SnGe7 (space group C2/m, no. 12), Ge_i^{×}, supercell of 32 atoms, under germanium-rich conditions by PET-MAD-S 1.6 (machine-learned potential) -> formation energy 3.44 eV
Ti2Ru2NiAl (space group P3m1), neutral Ni-on-Al antisite, 36-atom cell, from the pure elements by HSE06 (remark: doubtful: it includes the strain energy of another functional's geometry) -> formation energy 1.38 eV